CoCl₂(101̄4) surface, reaction Co* + 2 Cl* + Hdmae(g) → Co vacancy + CoCl(dmae)(g) + HCl(g) (dmae = 2-dimethylaminoethoxide) at a top Co atom (originally bonded to 5 Cl), surface area of 1.49 nm² per cell by HSE06-D3(BJ)//r2SCAN+rVV10 (remark: r2SCAN+rVV10 missed its lab check on which materials etch; its electronic state is in doubt) -> overall reaction energy per atom removed 3.01 eV
adsorbate-free NiO(100), reaction Ni* + 2 HCl(g) + pyridine(g) → Ni vacancy holding 2 H + NiCl2(py)(g) (py = pyridine) at a top Ni atom (originally bonded to 5 O), surface area of 1.38 nm² per cell by ωB97M-V//r2SCAN+rVV10 (remark: not checked against measurements) -> overall reaction energy per atom removed -0.61 eV
SnF₄(001) surface, reaction Sn* + 4 F* + 3 C2H6(g) → Sn vacancy + SnF(C2H5)3(g) + 3 HF(g) at a top Sn atom (originally bonded to 6 F), surface area of 1.65 nm² per cell by rev-vdW-DF2//r2SCAN+rVV10 (remark: r2SCAN+rVV10 missed its lab check on which materials etch) -> overall reaction energy per atom removed 5.24 eV
fluorinated MgO(111), with 13.1 F per nm², reaction Mg* + 2 F* + 2 CH4(g) → Mg vacancy + Mg(CH3)2(g) + 2 HF(g) at a top Mg atom (originally bonded to 3 O and 3 F), surface area of 1.22 nm² per cell by HSE06-D3(BJ)//r2SCAN+rVV10 (remark: r2SCAN+rVV10 missed its lab check on which materials etch) -> overall reaction energy per atom removed 11.14 eV